Calculated properties

Within PBEsol+U, NaSrPbLaTi<sub>4</sub>O<sub>12</sub> in P-42m, No. 111 (remark: doubtful: it includes the strain energy of another functional's geometry) is found to have an enthalpy of mixing ΔH<sub>mix</sub> from the P-42m end members NaSr<sub>2</sub>LaTi<sub>4</sub>O<sub>12</sub> and NaPb<sub>2</sub>LaTi<sub>4</sub>O<sub>12</sub> of 1.859 meV atom⁻¹.